Simulation summary

When HfZr₅C₄N₂ [C2/m] is calculated with SevenNet-l3i5 (machine-learned potential), the bulk modulus is 230 GPa.

We ran DFT-PBEsol on LaGaSbBi [C222₁] and found that its bulk modulus is 61 GPa.

When Mg₂Sn₂GeO₈ [C2] is calculated with rigid-ion Morse (force field), the bulk modulus is 130 GPa.

We ran DFT-r2SCAN on Y₃CuAg₂ [P4/mmm] and found that its bulk modulus is 73 GPa.

When TiNb₂Zn₆ [P6/mmm] is calculated with DFT-PBEsol, the bulk modulus is 141 GPa.

When Hf₅Ru₆Sn [Immm] is calculated with DFT-PBEsol, the bulk modulus is 214 GPa.

When Mg₂GePbP₄ [I4̄] is calculated with MACE-MPA-0 (machine-learned potential), the bulk modulus is 64 GPa.

We ran DFT-PBEsol on SrAl₂Ge₂O₈ [P3̄] and found that its bulk modulus is 88 GPa.

We ran DFT-PBEsol on Be8Se7O [P3m1] and found that its bulk modulus is 87 GPa.

We ran MACE-MPA-0 (machine-learned potential) on Zr₅NbBC₄ [C2/m] and found that its bulk modulus is 218 GPa.

We ran PET-OMAD-S (machine-learned potential) on Al₂InB₃P₃Sb₃ [P31m] and found that its bulk modulus is 83 GPa.

We ran MACE-MPA-0 (machine-learned potential) on MgCd2Hg2O5 [C2/m] and found that its bulk modulus is 105 GPa.